Ti5Ru4Rh [P4/mmm], (110) surface, 8.6 Å film by r2SCAN+rVV10 => theoretical band gap 0.00 eV
SnTe$_4$Ti [Cmc2$_1$, orthorhombic] by HSE => theoretical band gap 0.57 eV
(100) Ga$_5$Mn$_2$ surface [P4/mbm, tetragonal], 8.7 Å film by PBEsol+DMFT => theoretical band gap 0.00 eV
(110) FeGa$_4$Rh$_5$ surface [P4/mmm, tetragonal], 4.2 Å film by AM05 => theoretical band gap 0.00 eV
Nb2RuIr3 [P2/m] by HISS => theoretical band gap 0.00 eV
(100) trinickel aluminide surface [Pmmn, orthorhombic], 6.1 Å film by WC => theoretical band gap 0.00 eV; vs measured: bulk Ni3Al (phase not stated): band gap = 0 eV (metallic, no gap)
K4CuAgSb2 [C2/m] by r²SCAN => theoretical band gap 1.37 eV
Cu$_2$Y$_3$Zn$_4$, (001) slab, about 8 Å thick (on the ordered crystal's own axes), with La for the outermost Y by HSE12s => theoretical band gap 0.00 eV
Cu$_2$Ga$_2$S$_5$Zn [Cm, monoclinic] by AM05 => theoretical band gap 0.68 eV
Mo$_3$N$_2$ [R-3c, rhombohedral] by HSE => theoretical band gap 0.00 eV
La3AgO6 [P2/m], (110) surface, 12.7 Å film by HSEsol => theoretical band gap 2.43 eV
(10-10) NOY$_2$ surface [R-3m, rhombohedral], 9.8 Å film by HISS => theoretical band gap 0.00 eV
Al$_2$CoY, (001) slab, about 14 Å thick by HISS => theoretical band gap 0.00 eV
FeMn$_5$Ni$_8$Pt$_2$ [P-1, triclinic] by GGA-PBEsol => theoretical band gap 0.00 eV
(110) Ir$_4$Mo$_5$Rh surface [P4/mmm, tetragonal], 3.9 Å film by r²SCAN => theoretical band gap 0.00 eV
Cs2CaI4 [I4/mmm], (100) surface, 12.1 Å film by HSE => theoretical band gap 4.64 eV